DFT results

| Crystal | Space group | Case | Functional | Magnetic moment [μB/atom] |
|---|---|---|---|---|
| NiFe7 | Pmmm, no. 47 | biaxial ε_∥ = -2.25%, (001) plane | optPBE-vdW | 2.17 |